| compound | space group | theory | CB to CB+1 separation ΔE at the CBM k-point [eV] | smallest separation ΔE_min to the next band for near-edge hole states [eV] | effective hole mass m_h* along the direction of smallest mass [m₀] | m_h* along the heaviest direction [m₀] | abs(E_v↑ − E_v↓) [eV] | energy separation between the highest and second-highest valence bands at the VBM k-point [eV] |
|---|---|---|---|---|---|---|---|---|
| LiBeBO3 | P-1, triclinic | r²SCAN+rVV10 | 0.67 | 0.13 | 2.67 | 15.22 | 0.00 | 0.41 |